DFT results

[hybrid DFT (HSE06)] wurtzite GaN, Ca on the Ga site complexed with As on the N site, charge +2, spin 1/2, about C1 symmetry, nucleus: Ca with 6 N at 2.17 to 2.65 Å and 2 Ga at 2.55 to 2.66 Å, part of the defect, 2.76 Å from the atom with the most spin: quadrupole coupling eQVzz/h of ⁴³Ca = 3.37 MHz, field-gradient asymmetry η = 0.86, net spin on the atom (in its Voronoi cell) = 0.018 electrons, net s spin on the atom (in its PAW sphere) = 0.002 electrons, net d spin on the atom (in its PAW sphere) = 0.009 electrons
[r2SCAN on HSE06 geometries] monoclinic HfO2 (space group P21/c), Ca on Hf's site next to Ta on Hf's site, charge -2, spin 1/2, about C1 symmetry, nucleus: Ca with 7 O at 2.21 to 2.42 Å, part of the defect, 3.28 Å from the atom with the most spin: quadrupole coupling eQVzz/h of ⁴³Ca = -1.56 MHz, net spin on the atom (in its Voronoi cell) = 0.001 electrons